Computed values

1. CuSe2 in Pnnm: r²SCAN+rVV10 energy width of the hyperbolic regime 0.00 eV, metric chroma (C*) 10, L* value 64, color coordinate a* 1, b* -10, minimum plasma frequency over polarization directions 4.29 eV
2. hexagonal LuPdPb in P-62m: DFT (r2SCAN) energy width of the hyperbolic regime 0.00 eV, metric chroma (C*) 11, L* value 79, color coordinate a* 4, b* 10, minimum plasma frequency over polarization directions 1.90 eV
3. orthorhombic Na₅Li₂Hg in Pmma: DFT (r2SCAN) energy width of the hyperbolic regime 0.00 eV, metric chroma (C*) 5, L* value 91, color coordinate a* 2, b* 4, minimum plasma frequency over polarization directions 4.03 eV
4. orthorhombic ThNiSi₂ in Cmcm: DFT (r2SCAN) energy width of the hyperbolic regime 0.00 eV, metric chroma (C*) 4, L* value 77, color coordinate a* 1, b* 4, minimum plasma frequency over polarization directions 3.06 eV
5. cubic ordered CaMg₀.₇₅Hg₀.₂₅ in Im-3m: DFT (r2SCAN) energy width of the hyperbolic regime 0.00 eV, metric chroma (C*) 6, L* value 82, color coordinate a* -6, b* -1, minimum plasma frequency over polarization directions 5.27 eV
6. rhombohedral Mg₂Pd₄PbSi in R-3m: DFT (r2SCAN) energy width of the hyperbolic regime 0.00 eV, metric chroma (C*) 11, L* value 71, color coordinate a* 11, b* 3, minimum plasma frequency over polarization directions 5.64 eV
7. KTl3 in P63/mmc: DFT (r2SCAN) energy width of the hyperbolic regime 0.00 eV, metric chroma (C*) 4, L* value 83, color coordinate a* 0.00, b* -4, minimum plasma frequency over polarization directions 2.74 eV
8. Au2HgSn3 in P63/mcm: r²SCAN+rVV10 energy width of the hyperbolic regime 0.00 eV, metric chroma (C*) 4, L* value 91, color coordinate a* -2, b* 3, minimum plasma frequency over polarization directions 6.28 eV